First-principles data

[r2SCAN+rVV10] RuO4 on Ru(0001)-(1×1)-H with H in fcc hollow sites, coverage 0.99 per nm², intact (remark: at best metastable, as a reacted form is lower in r2SCAN+rVV10): shortest O(adsorbate)-Ru(surface) bond length = 2.18 Å, largest change in Ru-O bond length on adsorption = 0.095 Å
[r2SCAN with semicore states] a-InGaZnO (In:Ga:Zn = 4:2:3), In atom (bonded to 5 O at 2.01 to 2.21 Å), defect-free, quenched sample 3 (remark: such values missed their lab check, which had only other elements; a learned potential made the glass): ¹¹⁵In nuclear quadrupole coupling constant (C_Q) = -151 MHz
[HSE06 on r2SCAN geometries] amorphous InGaZnO4 of low density (5.53 g/cm³), O atom (bonded to 1 In and 2 Zn; 3.51 Å from the defect) at an O vacancy (charge +2; the missing O was bonded to 1 Ga and 3 Zn; nearest metals Ga at 2.3 Å, Zn at 2.6 Å, Zn at 3.1 Å, Zn at 3.5 Å and Ga at 3.6 Å) (remark: such values missed their lab check; a learned potential made the glass): NQCC C_Q for ¹⁷O = 3.78 MHz
[HSE06] diamond cubic Si [Fd-3m], La migration by the interstitial mechanism, path: the lowest for long-range travel, charge +3 (remark: a change of spin could lower the barrier): Em = 1.00 eV
[HSE06] monoclinic ZrO2 [P21/c], Sn on Zr's site next to a vacancy of Zr, in the lowest form on its migration path (remark: a rival form or path lies close; not checked against measurements): lowest principal value of the elastic dipole tensor for q = -4, EF = E_VBM (positive = expansive) = 0.2 eV, intermediate principal component of the defect elastic dipole in charge state -4, Fermi energy at the valence-band maximum, positive for a defect that expands the host = 7.7 eV, maximum principal elastic dipole, charge -4, EF − E_VBM = 0 (positive for expansion) = 21.5 eV
[DD-RSH-CAM] baddeleyite-type hafnia, Mo atom occupying a Hf lattice site (remark: a further charge may be stable): max. stable charge state q = 2 e
[RPBE on rescaled rev-vdW-DF2 geometries] Cu in place of one Mo atom in the top plane of the Mo(111) surface (remark: the same calculation in rev-vdW-DF2 missed its lab check on pure metals; reference state: run without spin, though it may be magnetic): energy change on moving the impurity to this site from an equivalent site 5.2 Å below the surface = -1.60 eV
[scalar-relativistic r2SCAN] an isolated pair of neutral Zr and Re atoms, lowest electronic state found, the interaction energy over the bare nuclei's repulsion (remark: not checked against measurements): ratio of the interatomic potential to the unscreened nuclear Coulomb repulsion at 0.35 Å = 0.0818, ratio of the interatomic potential to the unscreened nuclear Coulomb repulsion at 0.4 Å = 0.0642, ratio of the interatomic potential to the unscreened nuclear Coulomb repulsion at 0.45 Å = 0.0507, ratio of the interatomic potential to the unscreened nuclear Coulomb repulsion at 0.5 Å = 0.0397, ratio of the interatomic potential to the unscreened nuclear Coulomb repulsion at 0.6 Å = 0.0252, ratio of the interatomic potential to the unscreened nuclear Coulomb repulsion at 0.7 Å = 0.0168
[PBE0-D3(BJ)//ωB97X-D3(BJ)] gaseous MoOCl4, name: tetrachlorooxomolybdenum (remark: not checked against measurements): vertical ionization potential = 10.69 eV, adiabatic ionisation energy = 10.06 eV, vertical first electron affinity = 4.08 eV, adiabatic electron affinity (AEA) = 4.33 eV, vertical detachment energy of the anion = 4.49 eV
[r²SCAN] amorphous ternary oxide containing indium and gallium in a mole ratio of 1 to 1, O atom (neighbours Ga at 1.93 Å (which has 3 O), Ga at 1.93 Å (6 O), In at 2.19 Å (6 O); 3.29 Å from the defect) at an O vacancy holding one H (charge -1; as H on metal; the missing O was bonded to 3 In and 1 Ga; nearest metals Ga at 1.7 Å, In at 1.8 Å, In at 2.5 Å, Ga at 3.6 Å and Ga at 3.7 Å) (remark: such values missed their lab check; a learned potential made the glass; metals trap two of the electrons, and in HSE06 such forms are almost never as stable as charge +1): NQCC C_Q for ¹⁷O = -2.29 MHz, EFG asymmetry parameter η = 0.86
[HSE06 on r2SCAN geometries] a-InGaZnO (In:Ga:Zn = 1:4:1), Ga atom (neighbours O at 1.87, 1.88, 1.89, 1.99 and 2.12 Å; nearest metal Zn at 2.88 Å; 2.62 Å from the defect) at interstitial H (charge 0; as H on metal; nearest metals Zn at 2.0 Å, Ga at 2.1 Å, Ga at 2.6 Å, Ga at 2.9 Å and Ga at 3.2 Å) (remark: a learned potential made the glass; this method's Ga and In couplings were 30 to 70% too small in two measured radicals; the isotropic part lacks core polarization; this form is never the stable one in HSE06): ⁶⁹Ga isotropic HFC constant = -29.6 MHz, ⁶⁹Ga principal HFCC (smallest in magnitude) = -29.0 MHz, intermediate-magnitude principal value of the ⁶⁹Ga hyperfine tensor = -29.2 MHz, principal ⁶⁹Ga hyperfine coupling constant of largest magnitude = -30.5 MHz
[r2SCAN+rVV10] 1,2,4-triazole adsorbed on hydroxylated α-Al2O3(0001), with 15.3 bridging OH per nm², coverage 0.73 per nm², intact: shortest H···O hydrogen-bond distance (adsorbate N-H donor) = 1.62 Å, largest change in N-H bond length on adsorption = 0.048 Å, largest change in C-N bond length on adsorption = -0.009 Å, largest N-N bond length change, adsorbed minus free molecule = 0.002 Å
[transition-state theory on r2SCAN+rVV10] α-quartz SiO2(10-10) with 7.6 vicinal silanols per nm², etch step (*O)3Si(OH) + HF(g) → (*O)3SiF + H2O(g) (HF replacing OH), 1.31 nm² cell (remark: this method missed its lab check on barriers): base-10 logarithm of the reaction rate in s⁻¹ per unoccupied site, starting from the gaseous reactant at 1 Torr and 250 °C = -2.8, base-10 logarithm of the reaction rate in s⁻¹ per unoccupied site, starting from the gaseous reactant at 1 Torr and 600 °C = -0.8, log10 of the rate constant in s⁻¹ for reaction from the adsorbed state at 25 °C = -7.0, log10 of the rate constant in s⁻¹ for reaction from the adsorbed state at 250 °C = 1.3, log10 of the rate constant in s⁻¹ for reaction from the adsorbed state at 600 °C = 5.8
[rev-vdW-DF2 on r2SCAN+rVV10 geometries] amorphous HfSiO4, reaction Hf-O + H2 → Hf-H + H-O of one molecule with one Hf-O bond, at one 2.06 Å bond picked as typical, with the attacked Hf bonded to 6 O, and the leaving O to 3 Hf at angles of 111° and 115° to the bond (remark: the same calculation in r2SCAN+rVV10 missed its lab check on reaction energies; a learned potential made the glass; other bonds change too; the search is unsure in glasses with a metal; the attacked bond doesn't fully break): ΔEr with respect to the isolated gas molecule and the empty glass host (exothermic if < 0) = 1.28 eV
[r2SCAN with HSE06 band edges] orthorhombic disilicon dinitride oxide [Cmc2_1], Co interstitial defect, in the growth that favours it most, with chemical potentials relative to the elements of 0 eV for Co (remark: a lower state may be missing; not checked against measurements): charge-state +1 formation energy (EF at the VB maximum) = -0.16 eV, charge-state 0 formation energy (EF at the VB maximum) = 4.27 eV, charge-state -1 formation energy (EF at the VB maximum) = 8.76 eV, charge-state -2 formation energy (EF at the VB maximum) = 14.05 eV, formation energy ΔEf with the Fermi level at the center of the bandgap = 3.15 eV
[r2SCAN ΔSCF] a-InGaZnO (In:Ga:Zn = 10:1:1), In atom (neighbours O at 2.03, 2.10, 2.19 and 2.31 Å; H at 1.85 Å; nearest metal Ga at 3.16 Å; 1.85 Å from the defect) at an O vacancy holding one H (charge +1; as H on metal; the missing O was bonded to 4 In; nearest metals In at 2.0 Å, In at 2.3 Å, In at 2.6 Å, In at 2.7 Å and Ga at 3.4 Å) (remark: not checked against measurements; a learned potential made the glass; without the cell's charged background, about 0.2 eV higher per unit of positive charge): ΔEB(In 3d) with respect to the pristine-film In average = 0.22 eV
[RPBE//rev-vdW-DF2] the reaction Al(C2H5)3* + ScI3* → Al(C2H5)3I* + ScI2* on Al/Sc-terminated Al3Sc(111) (remark: this method puts whole depositions too far uphill): reaction energy with each species adsorbed separately = 0.78 eV
[HSE06-D3(BJ) on r2SCAN+rVV10 geometries] monolayer GaSe-type AlS on a polar monolayer of CuInP2S6, √3×√3 on 1×1 cells, rotated by 30°, the polar layer strained to fit, as the polar layer's dipole switches from away from GaSe-type AlS to toward it (remark: not checked against measurements): change in the vacuum-to-vacuum electrostatic potential difference, Δ(φ_above − φ_below) = 1.076 V
[HSE06 on r2SCAN+rVV10 geometries] polar orthorhombic (Pca21) HfO2 with Al on 6.25% of the cation sites and compensating vacancies on 1.56% of the O sites, (111) film at -1% biaxial strain, one quasi-random Hf30Al2O63 cell, uniform polarization reversal with oxygen crossing the cation planes, through Pbcm: theoretical E_gap (at the transition state) = 5.2 eV
[ωB97M(2)//PBE0-D3(BJ)] the gas-phase reaction TaCl4(NHiPr) → TaCl4 + NHiPr (remark: not checked against measurements): bond strength as the dissociation enthalpy at T = 298 K = 349.6 kJ mol⁻¹
[ωB97M-V/SMD//B3LYP-D4 with no outer waters] [WO3(O2)]2− in water, roughly trigonal bipyramidal, singlet, ligand bound by 2 O; ligand, in any protonation state: peroxide: HOMO energy = -9.061 eV, energy of the lowest unoccupied molecular orbital (which may be diffuse) = 1.156 eV, solvation energy from a continuum solvent model = -905.8 kJ mol⁻¹, magnitude of the dipole moment with the center of mass as origin = 0.53 D
[HSE06 on r2SCAN geometries] amorphous In-Ga-Zn oxide (In:Ga:Zn = 1:3:2), O atom (bonded to 1 In and 2 Ga; 3.90 Å from the defect) at interstitial H (charge -1; as a hydroxyl; nearest metals Ga at 2.4 Å, Ga at 2.5 Å, Ga at 2.5 Å, Ga at 2.7 Å and In at 3.3 Å) (remark: such values missed their lab check; a learned potential made the glass; it may ionize in a larger cell; metals trap two of the electrons, and in HSE06 such forms are almost never as stable as charge +1): NQCC C_Q for ¹⁷O = 4.42 MHz
[r2SCAN+rVV10] initially bare bixbyite Y2O3(111), after adsorbing 6.2 HF per nm², reaction HF(g) → HF(surface, split or whole), 1.94 nm² cell (remark: not checked against measurements; a rebuilt layer, which a real surface needn't reach): mean energy of reaction for building up this coverage from zero = -2.41 eV, mean ΔE_rxn from 4.6 nm⁻² up to this coverage = -1.89 eV
[optB88-vdW//rev-vdW-DF2] N adatom layer on the (111) face of copper, 0.9 nm² cell (remark: the surface itself rearranges; at best metastable in rev-vdW-DF2; may be far too high, as forms that rebuild the surface were set aside): mean formation energy per adsorbate at 8.9 per nm², against N2(g) = 1.19 eV, mean formation energy per adsorbate at 11.1 per nm², against N2(g) = 1.46 eV